1. a-SiO2 (4.1 Si-CH3/nm²), F atom (in a molecule with no bond to the surface; bonded to C; one of 6 alike) of intact adsorbed hexafluoroacetylacetone (enol), coverage 0.69 per nm²: PBEsol ΔSCF on r2SCAN+rVV10 geometries (remark: not checked against measurements; one small patch, and a learned potential made the glass; at best metastable, as a reacted form is lower) F 1s core-electron binding energy (CEBE) shift referenced to an isolated Hhfac molecule (F attached to C, 1.34 Å from the adjacent heavy atom) -1.12 eV
2. (0001) surface of ruthenium with every fcc hollow occupied by one hydrogen atom, F atom (bonded to Ru of the surface) of adsorbed atomic F, coverage 0.99 per nm²: RPBE ΔSCF on r2SCAN+rVV10 geometries (remark: not checked against measurements; at best metastable, as a reacted form is lower) F 1s binding energy shift relative to F bonded to H in gas-phase HF (work function of the adsorbate-free surface added) -7.99 eV
3. hydroxyl-terminated α-Al2O3(0001) at a bridging OH coverage of 15.3 nm⁻², F atom (bonded to Al; one of 3 alike) of intact adsorbed AlF3, coverage 0.73 per nm²: HSE06 ΔSCF on r2SCAN+rVV10 geometries (remark: not checked against measurements) ΔBE(F 1s) vs. F bonded to Al in AlF3(g) -3.19 eV
4. bare amorphous InGaZnO4, F atom (bonded to C; F-C 1.34 Å; one of 3 alike) of intact adsorbed hexafluoroacetylacetone (enol), coverage 0.86 per nm²: HSE06 ΔSCF on r2SCAN+rVV10 geometries (remark: not checked against measurements; one small patch, and a learned potential made the glass; at best metastable, as a reacted form is lower; a bond of the surface opens) F 1s core-electron binding energy (CEBE) shift referenced to an isolated Hhfac molecule (F attached to C, 1.34 Å from the adjacent heavy atom) -1.02 eV
5. clean Co(0001), F atom (in F5Mo; bonded to Mo, and to Co of the surface; one of 2 alike) of the adsorbed product of the step MoF6 → MoF5* + F*, coverage 1.19 per nm²: RPBE ΔSCF on r2SCAN+rVV10 geometries (remark: not checked against measurements; the product may have lower forms) F 1s binding energy shift relative to F bonded to Mo in gas-phase MoF6 (work function of the adsorbate-free surface added) -4.19 eV
6. Si0.5Ge0.5(100)-(2×1), with one H on each dimer atom, F atom (in F2Si; bonded to Si; one of 2 alike) of reacted SiF2 (inserted into a surface Ge-Si bond), coverage 0.82 per nm²: r2SCAN ΔSCF on r2SCAN+rVV10 geometries (remark: not checked against measurements; one random arrangement of the alloy; other products may be lower) ΔBE(F 1s) vs. F bonded to Si in SiF2(g) -2.45 eV, initial-state F 1s chemical shift referenced to Si-bonded F in the free SiF2 molecule -0.35 eV, screening contribution to the F 1s binding energy shift with respect to F bound to Si in gaseous SiF2 -2.10 eV
7. baddeleyite-type HfO2, Al–F defect pair (AlHf–FO), charge 0, on the O site with 3 Hf at 2.04 to 2.14 Å, atom: F with 2 Hf at 2.16 to 2.24 Å, 1 Al at 2.36 Å and 5 O at 2.57 to 2.79 Å, part of the defect: r2SCAN ΔSCF (remark: such values missed their lab check, which had only other elements) F 1s core-level binding energy shift relative to substitutional F on the O site in charge state +1 -1.05 eV, initial-state term of ΔEB(F 1s) (reference: F on the O site, defect charge +1) -0.96 eV, core-hole screening contribution to the F 1s binding-energy shift with respect to substitutional F_O with charge +1 -0.09 eV
8. NiSi(010) (clean surface, Pnma indexing, b = shortest axis), F atom (bonded to C) of intact adsorbed CF, coverage 0.89 per nm²: r2SCAN ΔSCF on r2SCAN+rVV10 geometries (remark: not checked against measurements; the thin slab distorts; the surface is metastable, as it has a lower form; a bond of the surface opens) F 1s binding energy shift relative to F bonded to H in gas-phase HF (work function of the adsorbate-free surface added) -4.60 eV, F 1s binding-energy shift excluding final-state relaxation, relative to F bound to H in gaseous HF and aligned to the vacuum level by adding the adsorbate-free work function 0.40 eV, F 1s BE shift due to final-state effects, referenced to F bound to H in HF vapor (WF of the adsorbate-free surface added to the BE) -5.00 eV
9. bare Si(100), with buckled dimers (p(2×2)), F atom (bonded to Si, and to Si of the surface) of intact adsorbed SiMe3F, coverage 0.85 per nm²: r2SCAN ΔSCF on r2SCAN+rVV10 geometries (remark: not checked against measurements; at best metastable, as a reacted form is lower) core-level F 1s binding-energy shift (relative to F bonded to Si in gaseous SiMe3F) 0.64 eV, initial-state part of the F 1s shift (relative to F bonded to Si in gaseous SiMe3F) 3.13 eV, final-state (screening) part of the F 1s shift (relative to F bonded to Si in gaseous SiMe3F) -2.49 eV
10. clean C54-TiSi2(001) slab, F atom (in F4W; bonded to W, and to Ti of the surface; one of 2 alike) of reacted WF6 (split into F4W (on Si and Ti), F (on Si and Ti) and F (on Ti)), coverage 0.64 per nm²: r2SCAN ΔSCF on r2SCAN+rVV10 geometries (remark: not checked against measurements; the thin slab distorts; the surface is metastable, as it has a lower form; other products may be lower) F 1s binding energy shift relative to F bonded to W in gas-phase WF6 (work function of the adsorbate-free surface added) -4.31 eV, F 1s binding-energy shift excluding final-state relaxation, relative to F bound to W in gaseous WF6 and aligned to the vacuum level by adding the adsorbate-free work function -1.58 eV, F 1s BE shift due to final-state effects, referenced to F bound to W in WF6 vapor (WF of the adsorbate-free surface added to the BE) -2.73 eV
11. bare m-ZrO2(-111) surface, F atom (in C4F4; bonded to C; F-C 1.30 Å) of reacted hexafluorobutadiene (split into C4F4 (on O and Zr) and 2 × F (on Zr)), coverage 0.75 per nm²: r2SCAN ΔSCF on r2SCAN+rVV10 geometries (remark: not checked against measurements; other products may be lower) F 1s core-level shift relative to F bonded to C in gas-phase C4F6 (heavy-atom neighbor at 1.31 Å) -1.47 eV, initial-state part of the F 1s shift (relative to F bonded to C in gaseous C4F6, 1.31 Å from its heavy neighbour) 0.13 eV, final-state (screening) part of the F 1s shift (relative to F bonded to C in gaseous C4F6, 1.31 Å from its heavy neighbour) -1.60 eV
12. NH2/NH-terminated β-Si3N4(0001) with 6.0 NH2 nm⁻² and 6.0 NH nm⁻², F atom (in F5H5HfN3W; bonded to W and Hf) of the adsorbed product of the step Hf-N-H* + WF6 → Hf-N-WF5* + HF (earlier: HfCl4 binds at N-H and loses Cl as HCl, then NH3 replaces the grafted group's Cl with NH2, releasing HCl (three times)), coverage 0.67 per nm²: HSE06 ΔSCF on r2SCAN+rVV10 geometries (remark: not checked against measurements; the product may have lower forms) ΔBE(F 1s) vs. F bonded to W in WF6(g) -4.66 eV
13. clean Mo(110), F atom (bonded to C; one of 3 alike) of intact adsorbed hexafluorobutadiene, coverage 0.89 per nm²: PBEsol ΔSCF on r2SCAN+rVV10 geometries (remark: not checked against measurements; at best metastable, as a reacted form is lower) chemical shift ΔEb of the F 1s photoelectron line against C4F6 vapour (F on C, 1.31 Å from its non-hydrogen neighbour) once the substrate's work function before adsorption is added -3.98 eV
14. (2×2) phase of fcc-site O on Ir(111) at 1/4 ML coverage, F atom (bonded to Ir of the surface; one of 3 alike) of reacted ClF3 (split into Cl (on Ir) and 3 × F (on Ir)), coverage 0.98 per nm²: PBEsol ΔSCF on r2SCAN+rVV10 geometries (remark: not checked against measurements; other products may be lower) F 1s XPS chemical shift (work function of the adsorbate-free surface added) from the average of the chemically distinct F atoms bonded to Cl in gas-phase ClF3 -5.37 eV
15. clean Cu(111), F atom (in F3Ge; bonded to Ge) of reacted GeF4 (split into F3Ge (on Cu) and F (on Cu)), coverage 1.14 per nm²: RPBE ΔSCF on r2SCAN+rVV10 geometries (remark: not checked against measurements; other products may be lower) F 1s binding energy shift relative to F bonded to Ge in gas-phase GeF4 (work function of the adsorbate-free surface added) -4.77 eV
16. GaN, F–Sn defect pair (FN–SnGa), charge +1, atom: F with 3 Ga at 2.01 to 2.08 Å and 2 N at 2.56 Å, part of the defect: PBEsol ΔSCF on r2SCAN geometries (remark: such values missed their lab check, which had only other elements) F 1s core-level binding energy shift relative to substitutional F on the N site in charge state +2 -1.21 eV
17. bixbyite Y2O3, F on the O site (FO), charge -1, atom: F with 4 Y at 2.30 to 2.40 Å and 5 O at 2.56 to 2.63 Å, part of the defect: PBEsol ΔSCF on r2SCAN geometries (remark: such values missed their lab check, which had only other elements) F 1s core-level binding energy shift relative to substitutional F on the O site in charge state +1 -1.71 eV
18. 4H-SiC, F–P defect pair (FC–PC), 4H polytype, charge +2, on the C site with 4 Si at 1.89 Å, atom: F with 2 Si at 1.80 to 1.82 Å, part of the defect: HSE06 ΔSCF on r2SCAN geometries (remark: such values missed their lab check, which had only other elements) F 1s core-level binding energy shift relative to substitutional F on the C site in charge state +1 0.42 eV
19. HfZrO4 (space group No. 7), F–N defect pair (FO–NO), polar orthorhombic phase, Hf and Zr in alternate (001) planes, charge -2, on the O site with 2 Zr at 2.04 to 2.16 Å and 1 Hf at 2.13 Å and the O site with 2 Hf at 2.12 to 2.24 Å and 2 Zr at 2.15 to 2.26 Å, atom: F with 2 Zr at 2.23 to 2.28 Å, 1 Hf at 2.24 Å, 6 O at 2.49 to 2.83 Å and 1 N at 2.83 Å, part of the defect: r2SCAN ΔSCF (remark: such values missed their lab check, which had only other elements; less sure, as charge may have moved towards the hole) F 1s core-level binding energy shift relative to substitutional F on the O site in charge state +1 -0.62 eV, core-hole screening contribution to the F 1s binding-energy shift with respect to substitutional F_O with charge +1 -0.09 eV
20. clean RuAl(110), F atom (bonded to Al and Ru of the surface; one of 2 alike) of reacted NF3 (split into N (on Al and Ru) and 3 × F (on Al and Ru)), coverage 1.00 per nm²: r2SCAN ΔSCF on r2SCAN+rVV10 geometries (remark: not checked against measurements; other products may be lower) F 1s binding energy shift relative to F bonded to N in gas-phase NF3 (work function of the adsorbate-free surface added) -5.99 eV, F 1s binding-energy shift excluding final-state relaxation, relative to F bound to N in gaseous NF3 and aligned to the vacuum level by adding the adsorbate-free work function -2.52 eV, F 1s BE shift due to final-state effects, referenced to F bound to N in NF3 vapor (WF of the adsorbate-free surface added to the BE) -3.47 eV